DFT results

- MgAgPdAl2 (P-1): AM05 (remark: doubtful: it includes the strain energy of another functional's geometry) E_mix (ref. MgAg2Al2 and MgPd2Al2, both C2/m) -17.31 meV per atom
- MnAu2Ag(1 0 0) surface (I-4m2), 6.0 Å slab: DFT-HSE06 calculated electronic band gap 0.00 eV
- MnGaGe (P4/nmm), Sn substituting for Ge, 1 in 8: DFT-r2SCAN substitution energy E_sub 0.35 eV
- inverse spinel NiFe2O4 (Imma), Ga(Ni), sublattice concentration 1/4: DFT-r2SCAN unit-cell parameter a 5.962 Å, lattice parameter b 5.919 Å, cell length c 8.357 Å, mean dopant–neighbour distance over the 6 closest atoms 1.987 Å, relative change in volume per atom -0.052 %
- HfNi6Sn (P4/mmm): r2SCAN+SOC (remark: doubtful: the average over energy may be far from the value at the Fermi level itself, and can even change the other way) density of states within about 0.4 eV of the Fermi energy 0.568 states/eV per atom
- HfTiNiSi2 (Pmc21): DFT-r2SCAN bulk modulus 170 GPa
- CdSe (Fm-3m), Si substituting for Se, 1 in 16: DFT-r2SCAN (remark: doubtful: it includes the strain energy of another functional's geometry) substitution energy E_sub 3.92 eV
- W3SeS (Cmcm): HISS (remark: doubtful: it includes the strain energy of another functional's geometry) E_mix (ref. W3S2 and W3Se2, both I4/mmm) 28.65 meV per atom
- LaYAgAl (F-43m), neutral Ag(Al), calculated in a cell of 32 atoms: DFT-r2SCAN density of states within about 0.4 eV of the Fermi energy 0.804 states/eV per atom
- CaAl2S2Se2 (Cccm), neutral Vac(Se), calculated in a cell of 56 atoms: DFT-HSE06 maximum displacement of a host atom from its unrelaxed position 0.260 Å
- GeAs2Te4 (R-3m), Sb(Ge), sublattice concentration 1/4: DFT (LDA) (remark: doubtful: it includes the strain energy of another functional's geometry) substitution energy E_sub 0.42 eV
- InPbClI2, sheet: DFT-r2SCAN EA 3.29 eV
- PdAu3Al (C2/m), neutral Au(i), calculated in a cell of 30 atoms: DFT (LDA) density of states within about 0.4 eV of the Fermi energy 0.301 states/eV per atom
- MoNiB2, thin film exposing the (001) face, approximately 13 Å thick, indexed in the ordered unit cell, with Pt on the outermost Ni sites: DFT-r2SCAN work function φ 5.10 eV
- GaBi2(1 0 0) surface (I4/mmm), 9.3 Å slab: DFT (LDA) work function φ 4.36 eV
- ZrNbCoSi2 (I-4m2): PBEsol+DMFT highest long-lived on-site d-electron moment in the paramagnetic (PM) phase 0.686 μB, highest instantaneous on-site magnetic moment of the d electrons 1.737 μB
- TaNbCrFe(1 1 0) surface (P4mm), 6.5 Å slab: DFT-HSE06 work function φ 4.65 eV
- Sr2MoAlO6 (Fm-3m), neutral Vac(Al), 40-site supercell, all Δμ = 0 relative to the elemental phases: TM (remark: doubtful: it includes the strain energy of another functional's geometry) formation energy E_f 5.51 eV
- CsPdTe (C2/m), neutral Vac(Cs), calculated in a cell of 36 atoms: r2SCAN+SOC density of states within about 0.4 eV of the Fermi energy 0.432 states/eV per atom
- HfTiW2O8 (Cm): DFT-r2SCAN mean separation ⟨d⟩ between hafnium and its 6 closest neighbors 2.089 Å, mean separation ⟨d⟩ between titanium and its 6 closest neighbors 2.047 Å
- Y2Zn2In (P4/mbm), neutral Zn(In), 30-site supercell, all Δμ = 0 relative to the elemental phases: DFT (LDA) (remark: doubtful: it includes the strain energy of another functional's geometry) formation energy E_f 1.12 eV
- Hf2Te3 (R-3): vdW-DF-cx calculated electronic band gap 0.00 eV
- Cr2Ni13 (P-1), neutral Vac(Ni) (site 7 of 7), 30-atom host supercell, Ni-rich regime: DFT-r2SCAN (remark: doubtful: the cells may be in different spin or electronic states, so their differences needn't come from the stated change) formation energy E_f 0.14 eV
- MgMoIr2 (P4/mmm), Pd(Ir), sublattice concentration 1/16: DFT-r2SCAN substitution energy E_sub 0.06 eV